Crystal	Symmetry	Method	Result
orthorhombic Ag1 As2 Y1	No. 62	DFT (r2SCAN)	interband ε2 (3 eV) 13; interband ε2 (5 eV) 8.5
tetragonal Ag1 Ca1 Ge2 Zn1	No. 119	DFT (r2SCAN)	field gradient Vzz (Zn) -2.45 ×10²¹ V/m²; field gradient's asymmetry (Zn) 0.00; quadrupole coupling size (Zn) 7.22 MHz; highest NQR line (Zn) 2.17 MHz; field gradient Vzz (Ge) 4.12 ×10²¹ V/m²; field gradient's asymmetry (Ge) 0.28
orthorhombic Ba1 Bi1 I1 O2	No. 63	DFT (r2SCAN)	bulk modulus 37 GPa
triclinic C18H4F4N4S4	No. 2	r²SCAN+rVV10	electrons per atom (filled shells, C 2p) 2.3; band centre from the valence band top (filled shells, C 2p) -6.24 eV; electrons per atom (filled shells, H 1s) 0.6; band centre from the valence band top (filled shells, H 1s) -6.94 eV; electrons per atom (filled shells, N 2p) 3.3; band centre from the valence band top (filled shells, N 2p) -4.75 eV
cubic antimony	No. 221	r²SCAN+rVV10	electrons per atom (filled shells, Sb 5s) 1.8; band centre from the Fermi level (filled shells, Sb 5s) -9.28 eV; electrons per atom (filled shells, Sb 5p) 3.2; band centre from the Fermi level (filled shells, Sb 5p) -3.29 eV
monoclinic P1 Se5 Y5	No. 12	r²SCAN+rVV10	states at the Fermi level 0.28 per eV per atom
hexagonal Ag2 In3 Ir1 Mg3	No. 189	DFT (r2SCAN)	nearest neighbours (Mg–Ir) 2.66 Å; nearest neighbours (Ir–In) 2.88 Å; nearest neighbours (Mg–Ag) 2.92 Å
orthorhombic zinc fluoride	No. 60	DFT (r2SCAN)	elastic constant (C44) 33.2 GPa; elastic constant (C55) 42.4 GPa; elastic constant (C66) 49.4 GPa
monoclinic Ga1 In1 Mg3	No. 11	DFT (r2SCAN)	volume 21.1 Å³/atom
tetragonal In1 Ir4 Sc5	No. 123	DFT (r2SCAN)	field gradient Vzz (In) -9.77 ×10²¹ V/m²; field gradient's asymmetry (In) 0.00; quadrupole coupling size (In) 182 MHz; highest NQR line (In) 30.4 MHz
tetragonal Ga4 Rh5 W1	No. 123	DFT (r2SCAN)	bulk modulus 232 GPa
PtCu6Zn	P4/mmm	DFT (r2SCAN)	nearest neighbours (Cu–Cu) 2.54 Å; nearest neighbours (Cu–Zn) 2.56 Å; nearest neighbours (Pt–Cu) 2.59 Å
MgAl2TiO6	R3	DFT (r2SCAN)	gap slope with pressure 8.8 meV/GPa; calculated gap slope with log volume -1.91 eV; calculated least direct gap slope with log volume -1.89 eV; hydrostatic bulk modulus 217 GPa
tetragonal Ag1 In1 Sc2	No. 123	DFT (r2SCAN)	unscreened plasma energy of free electrons 3.81 eV; least unscreened plasma energy over polarisations 3.61 eV; lowest plasmon 12.01 eV; plasmonic quality −ε1/ε2 at 633 nm 0.09; sunlight absorbed by an opaque piece 47 %; daylight through a 10 nm film 32 %
orthorhombic Ag1 Pd5 Zn6	No. 65	DFT (r2SCAN)	volume 14.2 Å³/atom
LaCuSnS3	P21/m	r²SCAN shifted to the HSE06 gap	refractive index at 589 nm (at 28° from c) 3.04; refractive index at 589 nm (along b) 3.14; refractive index at 589 nm (at 24° from a) 3.16